With HSE12, we obtain for As substituting for N in Ca4PdN2 (Cmcm) (12.5% As) a calculated widest gap near the Fermi level of 0.600 eV and a calculated gap between filled and empty levels of 0.600 eV.

Calculations on yttrium substituting for barium (YBa) in Ba2O6SrTe (R-3) (1 in 8) with MACE-MPA-0+D3(BJ) (machine-learned potential) yield a substitution energy of -0.42 eV.

With r²SCAN, we obtain for a neutral Al vacancy in Mn4AlSnC2 (P-6m2) (32-atom cell) (remark: not the ground state) a mean outward shift of the defect site's first shell of neighbours of 0.002 Å and a largest shift of a host atom of 0.037 Å.

Calculations on the (100) face of Sr2Pd2Ga intermetallic (Fdd2) (7.6 Å film) with GGA-PBEsol yield a surface energy of 0.95 J/m².

Calculations on a neutral iridium antisite on the lithium site (IrLi) in potassium lithium iridium oxide KLi6IrO6 (R-3m) (28-atom cell) with r2SCAN+D3(BJ)-ATM yield a density of states within about 0.4 eV of the Fermi level of 0.183 states/eV per atom, a spin polarisation near the Fermi level of -44.41 %, a net spin moment of the cell of 2 μB and a largest spin moment on one atom of 0.606 μB.

Calculations on the strontium lead telluride Sr3PbTe4 (P4/mmm) with GGA-PBEsol (remark: without LO-TO splitting) yield a highest zone-center phonon of 131 cm⁻¹.

Calculations on a neutral arsenic vacancy defect (VAs) (site 2 of 7) in indium gallium aluminum arsenide In4GaAl2As7 (R3m) (42-atom cell, from the pure elements) with DFT-LDA (remark: doubtful: it includes the strain energy of another functional's geometry) yield a formation energy of 2.99 eV.

With r²SCAN, we obtain for V3Se2S2 (Cm) a density of 5.277 g/cm³, a mean distance to the nearest neighbour of 2.394 Å, a lattice constant a of 13.05 Å, a lattice constant b of 3.342 Å, a lattice constant c of 6.000 Å and a β of the conventional cell of 115.7 °.

Calculations on the (101) face of titanium chromium germanide Ti4CrGe3 (I4/mcm) (11.0 Å film) with GGA-PBEsol (remark: doubtful) yield a surface energy of 2.13 J/m².

Calculations on the copper hafnium sulfide Cu2HfS3 (P21/m) with optB88-vdW (remark: doubtful: it includes the strain energy of another functional's geometry) yield a formation energy of -1.07 eV per atom.

Calculations on the (001) face of Mn2Fe5 intermetallic (P-1) (12.3 Å film) with r²SCAN yield a density of states within about 0.2 eV of the Fermi level of 0.730 states/eV per atom and a largest spin moment on one atom of 4.092 μB.

With r2SCAN+D3(BJ)-ATM, we obtain for K6O2Se(11-20) (P-31m) (6.9 Å film) a calculated band gap of 1.11 eV.

Calculations on Hf3S5Se5Zr2 (Cm) with TASK (remark: doubtful) yield an electron effective mass of 0.61 electron masses.

Calculations on a sheet of Sn3S4Se2 with PBEsol+D3(BJ) yield an electron affinity of 5.21 eV.

Calculations on KAuBr3 (C2/m) with r²SCAN yield a formation energy of -1.07 eV per atom.

With HSE, we obtain for Ge4SiTa3 (P-43m) (remark: doubtful: it includes the strain energy of another functional's geometry) an energy of mixing from SiGe and TaGe in the F-43m structure of 119.6 meV/atom.